Computed values

ωB97M-V with measured sublimation enthalpies and rev-vdW-DF2's formation energy of the solid predicts that the reaction Ni(iPr-dad)2(g) + 2 SiH2I2(g) → NiSi2(s) + 2 iPr-dad(g) + 2 H2(g) + 2 I2(g) (iPr-dad: 1,4-diisopropyl-1,4-diazabutadiene) (remark: this method missed its lab check) has a reaction enthalpy at 298 K of 1.71 eV.
ωB97M-V with measured sublimation enthalpies and rev-vdW-DF2's formation energy of the solid gives the reaction NiCp2(g) + 3 SiH2Cl2(g) → NiSi(s) + 2 CpH(g) + 2 SiHCl3(g) + H2(g) (remark: this method missed its lab check) a reaction enthalpy at 298 K of -2.03 eV.
ωB97M-V with measured sublimation enthalpies predicts that the reaction Rh(hfac)(CO)2(g) + 2 HCOOH(g) → Rh(s) + CF3CHO(g) + 7 CO(g) + 1/2 H2(g) + 3 HF(g) (hfac: hexafluoroacetylacetonate) (remark: this method missed its lab check) has a reaction enthalpy at 298 K of 2.71 eV.
ωB97M(2) with measured sublimation enthalpies and rev-vdW-DF2's formation energy of the solid gives the reaction Mo(C6H6)2(g) + 2 SiH2I2(g) → MoSi2(s) + 6 C2H2(g) + 2 H2(g) + 4 I(g) (remark: the same calculation in ωB97M-V missed its lab check) a reaction enthalpy at 298 K of 16.88 eV.
ωB97M-V with measured sublimation enthalpies and rev-vdW-DF2's formation energy of the solid gives the reaction Ir(C2H4)2Cp(g) + 15/7 AlH(CH3)2(g) → IrAl(s) + 8/7 AlCp(g) + 2 C2H4(g) + 25/7 CH4(g) (remark: this method missed its lab check) a reaction enthalpy at 298 K of -3.59 eV.
ωB97M(2) with measured sublimation enthalpies predicts that the reaction MoO2(acac)2(g) + 3 Si2H6(g) → Mo(s) + 2 CH2CCHCCH(g) + 6 SiO(g) + 12 H2(g) (acac: acetylacetonate) (remark: the same calculation in ωB97M-V missed its lab check) has a reaction enthalpy at 298 K of 14.14 eV.
ωB97M-V with measured sublimation enthalpies gives the reaction Cu(P(CH3)3)Cp(g) + 1/3 NH3(g) → Cu(s) + CpH(g) + P(CH3)3(g) + 1/6 N2(g) (remark: this method missed its lab check) a reaction enthalpy at 298 K of -0.05 eV.
CCSD(T) with measured sublimation enthalpies and rev-vdW-DF2's formation energy of the solid predicts that the reaction RuCp2(g) + 17/7 Al(CH3)3(g) → RuAl(s) + 10/7 Al(CH3)2Cp(g) + CpH(g) + 1/2 H2(g) + 16/7 CH4(g) has a reaction enthalpy at 298 K of -1.42 eV.
CCSD(T) with measured sublimation enthalpies and rev-vdW-DF2's formation energy of the solid predicts that the reaction Ni(CH2CHCH2)2(g) + 3 Al(CH3)3(g) → NiAl(s) + 2 Al(CH2CHCH2)(CH3)2(g) + 5/4 C2H4(g) + 5/2 CH4(g) has a reaction enthalpy at 298 K of -2.08 eV.
CCSD(T) with measured sublimation enthalpies predicts that the reaction Ni(tmeda)Cl2(g) + 2/7 O2(g) → Ni(s) + 6/7 tmeda(g) + 2/7 HCN(g) + 4/7 CO(g) + 2 HCl(g) (tmeda: tetramethylethylenediamine) has a reaction enthalpy at 298 K of 1.23 eV.
CCSD(T) with measured sublimation enthalpies gives the reaction Ru(CH2CHCHCH2)(PhEt)(g) + 9 H2(g) → Ru(s) + 7/2 C2H4(g) + 5 CH4(g) (PhEt: ethylbenzene) a reaction enthalpy at 298 K of -4.11 eV.
ωB97M-V with measured sublimation enthalpies and rev-vdW-DF2's formation energy of the solid gives the reaction Nb(CH3O)5(g) + 2 SiH2I2(g) → NbSi2(s) + 5 HCHO(g) + 5/2 H2(g) + 4 HI(g) (remark: this method missed its lab check) a reaction enthalpy at 298 K of 8.10 eV.